Computed values

LaFeTeO6 (P-31c) was studied in r2SCAN+U, where its maximum magnetic moment on an individual atom equals 4.02 μ_B, its magnetization equals 0.00 T and its ferromagnetic stabilization energy relative to the lowest competing magnetic order equals -3 meV per magnetic atom. Within DFT-r2SCAN, tetragonal CuLiSe (P4/nmm, no. 129) is found to have a net magnetic moment μ of 0.00 Bohr magnetons per atom. Within r2SCAN+U, orthorhombic FeGeLi₂O₄ (I2₁2₁2₁, no. 24) is found to have a net magnetic moment μ of 0.00 Bohr magnetons per atom. Ba4Ir5Cd (Pmmm) was studied in DFT-r2SCAN, where its theoretical density equals 10.56 g/cm³, its atomisation energy per atom equals 4.70 eV/atom and its density of states at the Fermi energy equals 0.51 per eV per atom. Within DFT-r2SCAN, LiFeCr4Se8 (F-43m) is found to have an E_form of -0.85 eV/atom. Sc2Ta6Be2C9 (R-3m) (element: Be, temperature: 1600, vacancies: 2) was studied in PET-MAD, by classical dynamics, where its Be diffusion activation energy Ea (2% of Be sites vacant, MD with a universal MLIP) equals 0.63 eV. K2CdGeO4 (I-4) was studied in r2SCANh, where its net magnetic moment μ equals 0.00 Bohr magnetons per atom. LiCrS2 (P-3m1) was studied in DFT-r2SCAN, where its theoretical density equals 3.25 g/cm³, its formation energy with respect to competing phases equals -79 meV per atom and its atomisation energy per atom equals 4.04 eV/atom. Measurements on it find a density of 3.26 g/cm³ (ordered NiAs type, X-ray density, X-ray diffraction). Ba2TaO3(BO3) (Cc) was studied in DFT-r2SCAN, where its mean atomic volume equals 14.9 Å³ per atom. rhombohedral N₅Ta₄U (R3̄m, no. 166) was studied in DFT-r2SCAN, where its E_form equals -1.33 eV/atom. orthorhombic lithium cuprate (Li₂CuO₂) (Immm, no. 71) was studied in DFT-r2SCAN, where its theoretical density equals 3.73 g/cm³. As measured, it has a density of 3.68 g/cm³ (single crystal, X-ray diffraction). Within r2SCAN+U, orthorhombic lithium nickel vanadate (LiNiVO₄) (Cmcm, no. 63) (element: Li) is found to have an average binding energy of the Li atoms of 4.69 eV/atom, an average open-circuit voltage (OCV) for full lithium removal of 4.69 V, a relative volume increase over the lattice with all lithium extracted of 9.5 % and an average voltage for complete lithium deintercalation of 4.69 V. Within r2SCAN+rVV10, orthorhombic Co₂F₆Mn (Immm, no. 71) is found to have an E_form of -2.45 eV/atom. Within DFT-PBEsol, triclinic Bi₄O₅Se (P1̄, no. 2) is found to have a net magnetic moment μ of 0.00 Bohr magnetons per atom. FeS (P321) was studied in DFT-r2SCAN, where its formation energy with respect to competing phases equals 59 meV per atom. Within DFT-r2SCAN, Sr2Ge5N8 (P1) is found to have a theoretical density of 4.97 g/cm³ and an atomisation energy per atom of 4.50 eV/atom.